Simulation summary

- ZnTe, Sr on the Zn site: r²SCAN+rVV10 Bader charge of the Sr atom (defect charge 0) 1.40 e